Calculated properties

Within revTPSS, the Fe-Co compound FeCo6 (space group #148) is found to have a density of 9.17 g/cm³ and a states at Fermi level of 0.89 per eV per atom.

Within r2SCAN+rVV10, ZnTiNb2O8 (zinc titanium niobium oxide) (space group #15) is found to have a formation energy of -2.87 eV per atom.

LiSrAgSiS4 (space group #82) was studied in G0W0 with spin-orbit coupling, where its calculated band gap equals 3.56 eV.

Ta4Ga2C (tantalum gallium carbide) (space group #55) was studied in DFT (r2SCAN), where its formation energy equals -0.38 eV per atom.

Within r2SCANh, SnS2 (tin disulfide) (space group #227) is found to have a volume of 23.5 Å³ per atom.

DyRu2B (dysprosium ruthenium boride) (space group #62) was studied in DFT (r2SCAN), where its density equals 10.50 g/cm³, its energy above competing phases equals 12 meV/atom and its states at Fermi level equals 0.33 per eV per atom.

Within DFT (r2SCAN), BaCuScS3 (barium copper scandium sulfide) (space group #63) is found to have an energy of the cheapest swap of two unlike atoms of 2.34 eV.

AgRhTe4 (silver rhodium telluride) (space group #14) (slab: large) was studied in DFT (r2SCAN) (remark: +4.17 eV on another face), where its adsorption energy of OOH by r2SCAN equals 3.73 eV.